Task: estimate the RPBE on r2SCAN+rVV10 geometries result for a shorted capacitor of polar (Pca21) Hf0.5Zr0.5O2 (001) between W(110) electrodes (8 cation planes thick, ordered alloy, bcc W strained to fit the film, abrupt single-domain model, polarization counted from cubic fluorite, with Y in place of all the outermost cations and 1/2 O removed for each outermost cation at its top interface, polarized away from the top interface) (remark: not checked against measurements).
Answer: change in conduction band offset at the top electrode relative to the stoichiometric interface 0.93 eV

Task: estimate the LDA on r2SCAN+rVV10 geometries result for a ferroelectric o-phase (Pca21) Hf0.5Zr0.5O2 (111) layer between two grounded Ru (0001) contacts (6 cation planes thick, ordered alloy, hcp Ru strained to fit the film, abrupt single-domain model, polarization counted from cubic fluorite, with W in place of all the outermost cations and 1 O added for each outermost cation at its top interface, polarized toward the top interface) (remark: not checked against measurements; the film became distorted at an interface).
Answer: change in conduction band offset at the top electrode relative to the stoichiometric interface -0.52 eV

Q: What does RPBE on r2SCAN+rVV10 geometries give for a ferroelectric o-phase (Pca21) Hf0.5Zr0.5O2 (001) layer between two grounded Mo (110) contacts (8 cation planes thick, ordered alloy, bcc Mo strained to fit the film, abrupt single-domain model, polarization counted from cubic fluorite, with 1 O removed for each outermost cation at its top interface, polarized away from the top interface) (remark: not checked against measurements)?
A: The change in conduction band offset at the top electrode relative to the stoichiometric interface is -0.22 eV.